Simulation summary

In2RhRu [Fm-3m, no. 225], no spin
functional: DFT-r2SCAN
bulk modulus: 179 GPa